Simulation summary

When a Sb atom (in C6H18Cl2GeSbSi2; bonded to Ge and 2 Si) of the adsorbed product of the step O-GeCl3* + Sb(SiMe3)3 → O-GeCl2(Sb(SiMe3)2)* + SiMe3Cl (earlier: GeCl4 binds at O-H and loses Cl as HCl) on (101)-oriented α-cristobalite SiO₂ with a single-silanol surface concentration of 4.9 × 10¹⁴ cm⁻² (adsorption density 0.61 nm⁻²) is calculated with r2SCAN+rVV10 (remark: the product may have lower forms), the bond length Sb-Ge is 2.59 Å, the shortest bond length Sb-Si is 2.61 Å, the longest bond length Sb-Si is 2.62 Å and the height above the adsorbate-free surface's top heavy atom is 1.4 Å.